Simulation summary

At the ωB97X-D3(BJ) level, gaseous Si2Cl6⁻ (doublet, anion of: hexachlorodisilane (HCDS)) shows a Si-Si distance of 2.384 Å, a shortest Si-Cl distance (center to ligand) of 2.092 Å, a longest Si-Cl distance (center to ligand) of 2.146 Å, a smallest Cl-Si-Cl angle (at the central atom) of 101 degrees, a largest Cl-Si-Cl angle (at the central atom) of 105 degrees and a smallest Cl-Si-Si angle (at the central atom) of 102 degrees.